Calculated properties

Crystal, Functional, Result
1L-Cu2WS4/1L-HfNBr, r²SCAN+rVV10, interface dipole potential step 0.059 eV
CuAlSe2(110)/SiGe(110) stack, r²SCAN+rVV10, dipole at the interface -0.23 eV
P42/mnm TaO2(100) on R-3c Al6Ge5(10-11), r²SCAN+rVV10, interfacial dipole energy 0.11 eV
TaAs(101)/Y3Al5O12(110) stack, r²SCAN+rVV10, interfacial dipole energy 1.25 eV
1L-BiTeI/1L-BiTeCl, r²SCAN+rVV10, interface dipole potential step -0.002 eV
Sr(0001)/MgO(100) stack, r²SCAN+rVV10, interfacial dipole energy 0.96 eV
CuAl(10-1)/B4C(010) stack, r²SCAN+rVV10, interfacial dipole energy -0.24 eV